Simulation summary

AsTe (space group Fm-3m), +3.6% shear strain between [001] and [110] by DFT (r2SCAN) -> average nearest-neighbour interatomic distance 2.952 Å, min. As–1NN distance 2.952 Å, longest As–X distance (X = first-shell neighbor) 2.952 Å
BaBi2HfO6 (space group R3), +1.5% shear strain between [0001] and [1-100] by hybrid DFT (HSE06) -> average nearest-neighbour interatomic distance 2.176 Å, min. Bi–1NN distance 2.184 Å, longest Bi–X distance (X = first-shell neighbor) 2.696 Å
monoclinic titanium tantalum niobium carbide (Ti₂Ta₂Nb₂C₃) (space group C2/m), uniaxial ε_[100] = +1.5%, ε⊥ = 0 by DFT (r2SCAN) -> average nearest-neighbour interatomic distance 2.156 Å, min. C–1NN distance 2.149 Å, longest C–X distance (X = first-shell neighbor) 2.213 Å
tetragonal scandium titanium iron carbide (ScTiFe₂C) (space group P4/mmm), same cell size and shape as ScMnFe₂C by DFT (PBEsol) -> average nearest-neighbour interatomic distance 2.069 Å, average distance from the Ti site to its 2 nearest neighbors 1.909 Å